Simulation summary

| Formula | Symmetry | Functional | Remark | net spin moment [Bohr magnetons per atom] |
|---|---|---|---|---|
| NiTi7N8 | P21/m | DFT-r2SCAN | the magnetic order is undecided | 0.05 |
| orthorhombic Fe₂NbSb | Pmn2₁, No. 31 | r2SCAN+rVV10 | the magnetic order is undecided | 0.00 |
| monoclinic FeInMoO₆ | P2₁, No. 4 | r2SCAN+U | - | 0.00 |
| Zn2NiPtS4 | P42nm | r2SCAN+rVV10 | the magnetic order is undecided | 0.00 |